Computed values

Within r2SCAN+U, trigonal SrNiIrO6 in No. 149 is found to have a field gradient Vzz (Sr) of -7.64 ×10²¹ V/m², a field gradient's asymmetry (Sr) of 0.03, a quadrupole coupling size (Sr) of 56.3 MHz, a highest NQR line (Sr) of 9.39 MHz, a field gradient Vzz (Ni) of -0.165 ×10²¹ V/m² and a field gradient's asymmetry (Ni) of 0.85.

KGaPaBr6 in P-31c was studied in r2SCAN+rVV10, where its field gradient Vzz (K) equals 0.44 ×10²¹ V/m², its field gradient's asymmetry (K) equals 0.00, its quadrupole coupling size (K) equals 0.642 MHz, its highest NQR line (K) equals 0.321 MHz, its field gradient Vzz (Ga) equals 0.48 ×10²¹ V/m² and its field gradient's asymmetry (Ga) equals 0.00.

Within r2SCAN meta-GGA, tetragonal YB2C2 in No. 127 is found to have a field gradient Vzz (Y) of 1.46 ×10²¹ V/m², a field gradient's asymmetry (Y) of 0.00, a field gradient Vzz (B) of 1.46 ×10²¹ V/m², a field gradient's asymmetry (B) of 0.25, a quadrupole coupling size (B) of 1.43 MHz and a highest NQR line (B) of 0.725 MHz.

YBe3As3 in R-3 was studied in r2SCAN meta-GGA, where its field gradient Vzz (Y) equals -1.21 ×10²¹ V/m², its field gradient's asymmetry (Y) equals 0.00, its field gradient Vzz (Be) equals -0.102 ×10²¹ V/m², its field gradient's asymmetry (Be) equals 0.29, its quadrupole coupling size (Be) equals 0.130 MHz and its highest NQR line (Be) equals 0.066 MHz.

Within r2SCAN meta-GGA, monoclinic Ti8IrSi2 in No. 12 is found to have a field gradient Vzz (Si) of 1.47 ×10²¹ V/m² and a field gradient's asymmetry (Si) of 0.97.

CaAuGa5 in P4/mmm was studied in r2SCAN meta-GGA, where its field gradient Vzz (Ca) equals 0.32 ×10²¹ V/m², its field gradient's asymmetry (Ca) equals 0.00, its quadrupole coupling size (Ca) equals 0.312 MHz and its highest NQR line (Ca) equals 0.067 MHz.

tetragonal Rh3ZnIn2 in No. 123 was studied in r2SCAN meta-GGA, where its field gradient Vzz (Zn) equals 0.34 ×10²¹ V/m², its field gradient's asymmetry (Zn) equals 0.00, its quadrupole coupling size (Zn) equals 0.994 MHz, its highest NQR line (Zn) equals 0.298 MHz, its field gradient Vzz (In) equals -0.30 ×10²¹ V/m² and its field gradient's asymmetry (In) equals 0.00.

Within r2SCAN+rVV10, cubic Ca3PBr3 in No. 214 is found to have a field gradient Vzz (Br) of 6.05 ×10²¹ V/m², a field gradient's asymmetry (Br) of 0.01, a quadrupole coupling size (Br) of 45.2 MHz and a highest NQR line (Br) of 22.6 MHz.

tetragonal Mg30FeSnO32 in No. 123 was studied in r2SCAN+U, where its field gradient Vzz (Fe) equals 9.96 ×10²¹ V/m², its field gradient's asymmetry (Fe) equals 0.00, its field gradient Vzz (Sn) equals 0.38 ×10²¹ V/m² and its field gradient's asymmetry (Sn) equals 0.00.

CoNiZn2 in Cmmm was studied in r2SCAN meta-GGA, where its field gradient Vzz (Co) equals 5.49 ×10²¹ V/m², its field gradient's asymmetry (Co) equals 0.24, its quadrupole coupling size (Co) equals 55.7 MHz, its highest NQR line (Co) equals 11.9 MHz, its field gradient Vzz (Ni) equals 3.19 ×10²¹ V/m² and its field gradient's asymmetry (Ni) equals 0.01.

Within r2SCAN meta-GGA, tetragonal double perovskite Sr2GaSbO6 is found to have a field gradient Vzz (Sr) of -3.17 ×10²¹ V/m², a field gradient's asymmetry (Sr) of 0.00, a quadrupole coupling size (Sr) of 23.4 MHz, a highest NQR line (Sr) of 3.90 MHz, a field gradient Vzz (Ga) of 1.45 ×10²¹ V/m² and a field gradient's asymmetry (Ga) of 0.00.

Within r2SCAN meta-GGA, rhombohedral YAu4ZnAl2 in No. 166 is found to have a field gradient Vzz (Al) of 1.56 ×10²¹ V/m², a field gradient's asymmetry (Al) of 0.00, a quadrupole coupling size (Al) of 5.53 MHz and a highest NQR line (Al) of 1.66 MHz.

monoclinic TlSr2RuO6 in No. 12 was studied in r2SCAN meta-GGA, where its field gradient Vzz (Tl) equals -4.05 ×10²¹ V/m², its field gradient's asymmetry (Tl) equals 0.23, its field gradient Vzz (Sr) equals -5.12 ×10²¹ V/m², its field gradient's asymmetry (Sr) equals 0.65, its quadrupole coupling size (Sr) equals 37.8 MHz and its highest NQR line (Sr) equals 6.08 MHz.

Within r2SCAN+rVV10, monoclinic RbCrP2Se7 in No. 5 is found to have a field gradient Vzz (Rb) of 3.57 ×10²¹ V/m², a field gradient's asymmetry (Rb) of 0.69, a quadrupole coupling size (Rb) of 11.5 MHz, a highest NQR line (Rb) of 6.20 MHz, a field gradient Vzz (Cr) of -0.56 ×10²¹ V/m² and a field gradient's asymmetry (Cr) of 0.24.

Sr2TeSe in R-3m was studied in r2SCAN+rVV10, where its field gradient Vzz (Se) equals -2.09 ×10²¹ V/m² and its field gradient's asymmetry (Se) equals 0.00.

Within r2SCAN meta-GGA, orthorhombic NbRuB3 in No. 63 is found to have a field gradient Vzz (Nb) of 5.70 ×10²¹ V/m², a field gradient's asymmetry (Nb) of 0.41, a quadrupole coupling size (Nb) of 44.1 MHz, a highest NQR line (Nb) of 7.25 MHz, a field gradient Vzz (Ru) of -4.67 ×10²¹ V/m² and a field gradient's asymmetry (Ru) of 0.86.

Within r2SCAN+U, CrSnSbO6 in P42nm is found to have a field gradient Vzz (Sb) of -4.72 ×10²¹ V/m², a field gradient's asymmetry (Sb) of 0.59, a quadrupole coupling size (Sb) of 62.0 MHz and a highest NQR line (Sb) of 17.5 MHz.

Pd6SnBi2 in I4mm was studied in r2SCAN meta-GGA, where its field gradient Vzz (Sn) equals -1.76 ×10²¹ V/m² and its field gradient's asymmetry (Sn) equals 0.00.

Within r2SCAN meta-GGA, rhombohedral Ba2SrBiO6 in No. 148 is found to have a field gradient Vzz (O) of 5.96 ×10²¹ V/m², a field gradient's asymmetry (O) of 0.21, a quadrupole coupling size (O) of 3.69 MHz and a highest NQR line (O) of 1.10 MHz.

tetragonal LaNiRhGaSn in No. 129 was studied in r2SCAN meta-GGA, where its field gradient Vzz (La) equals -1.85 ×10²¹ V/m², its field gradient's asymmetry (La) equals 0.00, its quadrupole coupling size (La) equals 9.21 MHz, its highest NQR line (La) equals 1.97 MHz, its field gradient Vzz (Ni) equals -1.67 ×10²¹ V/m² and its field gradient's asymmetry (Ni) equals 0.00.

monoclinic KSn2I6 in No. 12 was studied in r2SCAN+rVV10, where its field gradient Vzz (K) equals 1.12 ×10²¹ V/m², its field gradient's asymmetry (K) equals 0.08, its quadrupole coupling size (K) equals 1.64 MHz, its highest NQR line (K) equals 0.821 MHz, its field gradient Vzz (Sn) equals -4.22 ×10²¹ V/m² and its field gradient's asymmetry (Sn) equals 0.37.

cubic Cs2NaAmF6 in No. 225 was studied in r2SCAN meta-GGA, where its field gradient Vzz (Cs) equals -0.30 ×10²¹ V/m², its field gradient's asymmetry (Cs) equals 0.00, its quadrupole coupling size (Cs) equals 0.025 MHz, its highest NQR line (Cs) equals 0.005 MHz, its field gradient Vzz (Na) equals -0.071 ×10²¹ V/m² and its field gradient's asymmetry (Na) equals 0.00.

Within r2SCAN+U, monoclinic Sr3CoRhO6 in No. 15 is found to have a field gradient Vzz (Co) of -3.93 ×10²¹ V/m², a field gradient's asymmetry (Co) of 0.28, a quadrupole coupling size (Co) of 39.9 MHz, a highest NQR line (Co) of 8.49 MHz, a field gradient Vzz (Rh) of -17.8 ×10²¹ V/m² and a field gradient's asymmetry (Rh) of 0.37.

monoclinic Li2Pb5Cl12 in No. 12 was studied in r2SCAN+rVV10, where its field gradient Vzz (Li) equals -0.039 ×10²¹ V/m², its field gradient's asymmetry (Li) equals 0.95, its quadrupole coupling size (Li) equals 0.038 MHz and its highest NQR line (Li) equals 0.021 MHz.

Y9In3C2 in P-3m1 was studied in r2SCAN meta-GGA, where its field gradient Vzz (C) equals 0.08 ×10²¹ V/m² and its field gradient's asymmetry (C) equals 0.00.

orthorhombic Hf2ZrNiCu2Ga3 in No. 38 was studied in r2SCAN meta-GGA, where its field gradient Vzz (Hf) equals -20.3 ×10²¹ V/m², its field gradient's asymmetry (Hf) equals 0.27, its quadrupole coupling size (Hf) equals 1656 MHz, its highest NQR line (Hf) equals 352 MHz, its field gradient Vzz (Zr) equals -8.22 ×10²¹ V/m² and its field gradient's asymmetry (Zr) equals 0.43.

cubic GeV4Te4S4 in No. 216 was studied in r2SCAN meta-GGA, where its field gradient Vzz (Ge) equals 0.148 ×10²¹ V/m², its field gradient's asymmetry (Ge) equals 0.00, its quadrupole coupling size (Ge) equals 0.700 MHz, its highest NQR line (Ge) equals 0.117 MHz, its field gradient Vzz (V) equals -2.28 ×10²¹ V/m² and its field gradient's asymmetry (V) equals 0.29.

rhombohedral RbSnSb in No. 160 was studied in r2SCAN+rVV10, where its field gradient Vzz (Rb) equals -3.58 ×10²¹ V/m², its field gradient's asymmetry (Rb) equals 0.00, its quadrupole coupling size (Rb) equals 11.5 MHz, its highest NQR line (Rb) equals 5.77 MHz, its field gradient Vzz (Sn) equals -15.5 ×10²¹ V/m² and its field gradient's asymmetry (Sn) equals 0.00.

hexagonal Mg4Pt2AlSi in No. 187 was studied in r2SCAN meta-GGA, where its field gradient Vzz (Al) equals 5.95 ×10²¹ V/m², its field gradient's asymmetry (Al) equals 0.00, its quadrupole coupling size (Al) equals 21.1 MHz, its highest NQR line (Al) equals 6.33 MHz, its field gradient Vzz (Si) equals 5.30 ×10²¹ V/m² and its field gradient's asymmetry (Si) equals 0.00.

Within r2SCAN meta-GGA, orthorhombic FePt3 in No. 65 is found to have a field gradient Vzz (Fe) of -4.28 ×10²¹ V/m² and a field gradient's asymmetry (Fe) of 0.48.

triclinic C15H15N3OS in No. 2 was studied in r2SCAN+rVV10, where its field gradient Vzz (O) equals 13.8 ×10²¹ V/m², its field gradient's asymmetry (O) equals 0.58, its quadrupole coupling size (O) equals 8.54 MHz, its highest NQR line (O) equals 2.42 MHz, its field gradient Vzz (S) equals 21.5 ×10²¹ V/m² and its field gradient's asymmetry (S) equals 0.65.

Within r2SCAN meta-GGA, La3Ag4Zn2 in C2/m is found to have a field gradient Vzz (Zn) of 8.65 ×10²¹ V/m², a field gradient's asymmetry (Zn) of 0.00, a quadrupole coupling size (Zn) of 25.5 MHz and a highest NQR line (Zn) of 7.66 MHz.